Q: What does MS2 give for ordered Ge0.875Si0.125 [Cmm2] (+1% (001) biaxial strain)?
A: The energy relative to the unstrained cell is 2.411 meV/atom and the mean in-plane stress, positive in tension is 1.723 GPa.

Task: estimate the MACE-MPA-0+D3(BJ) (machine-learned potential) result for cadmium indium aluminum oxide (CdInAlO4) [R3m] (+1.6% (11-20) biaxial strain).
Answer: energy relative to the unstrained cell 4.753 meV/atom and mean in-plane stress, positive in tension 3.834 GPa

Q: What does SevenNet-0 (machine-learned potential) give for tin tungsten oxide (SnWO5) [Pm] (-1.5% (001) biaxial strain)?
A: The energy relative to the unstrained cell is 6.386 meV/atom and the mean in-plane stress, positive in tension is -5.058 GPa.

Task: estimate the PET-MAD-S 1.6 (machine-learned potential) result for IrCoNiSi6 [I4mm] (+3% biaxial strain in the (001) plane, other dimensions held).
Answer: energy relative to the unstrained cell 23.55 meV/atom and mean in-plane stress, positive in tension 8.639 GPa

Task: estimate the GFN1-xTB (tight binding) result for rock-salt AgCl [Fm-3m] (+1.5% uniaxial strain along [110], other dimensions held).
Answer: energy relative to the unstrained cell 1.132 meV/atom and uniaxial stress, positive in tension 1.093 GPa

Task: estimate the PBE+D3(BJ) result for NbWMo2S8 [P3m1] (+1.5% biaxial strain in the (0001) plane).
Answer: energy relative to the unstrained cell 6.285 meV/atom and mean in-plane stress, positive in tension 3.929 GPa

Q: What does DFT (PBE) give for Ga4P3N [Cm] (+2.4% biaxial strain in the (010) plane, other dimensions held)?
A: The energy relative to the unstrained cell is 13.26 meV/atom and the mean in-plane stress, positive in tension is 4.605 GPa.

Q: What does Stillinger-Weber (force field) give for a 2D sheet of ordered W0.5Mo0.5Te2 (both in-plane lattice constants changed by +1%)?
A: The energy relative to the unstrained cell is 2.316 meV/atom and the mean in-plane stress, positive in tension is 0.998 N/m.

Q: What does PET-MAD-S 1.6 (machine-learned potential) give for 18R-ZnS (+1.5% (0001) biaxial strain)?
A: The energy relative to the unstrained cell is 4.042 meV/atom and the mean in-plane stress, positive in tension is 2.182 GPa.

Q: What does rigid-ion Morse (force field) give for monoclinic ZrO2 (-1.5% (001) biaxial strain)?
A: The energy relative to the unstrained cell is 8.997 meV/atom and the mean in-plane stress, positive in tension is -7.909 GPa.

Q: What does PET-MAD-S 1.6 (machine-learned potential) give for PtZnSeTe [P4/mmm] (-1.2% uniaxial strain along [110])?
A: The energy relative to the unstrained cell is 1.637 meV/atom and the uniaxial stress, positive in tension is -2.161 GPa.

Task: estimate the Vashishta (force field) result for SiO2 [Pccn] (+2% biaxial strain in the (100) plane).
Answer: energy relative to the unstrained cell 2.647 meV/atom and mean in-plane stress, positive in tension 1.546 GPa